Ag3Cd2CuGe2Se4Te4 in P1, #1 by HSE06 hybrid DFT → mean distance from Cu to its 4 nearest neighbours 2.541 Å
Ag3Cd2CuS4Si2Te4 in C2, #5 by HSE06 hybrid DFT → mean distance from Cu to its 4 nearest neighbours 2.506 Å, mean distance from Ag to its 4 nearest neighbours 2.669 Å